First-principles data

At the r2SCAN level, PdAu$_2$Zn$_5$ (space group I4/mmm) shows a cell volume per atom of 14.8 Å3/atom. According to r²SCAN+rVV10, CaZnInBr$_5$ (space group C2/c) has an electric field gradient (EFG) V$_{zz}$ at calcium nuclei of -2.32 ×10²¹ V/m², an EFG asymmetry (Ca) of 0.12, a modulus of the calcium nuclear quadrupole coupling e²Qq/h of 2.28 MHz, a highest zero-field quadrupole resonance frequency of the Ca nuclei of 0.489 MHz, an electric field gradient (EFG) V$_{zz}$ at zinc nuclei of -1.29 ×10²¹ V/m² and an EFG asymmetry (Zn) of 0.24.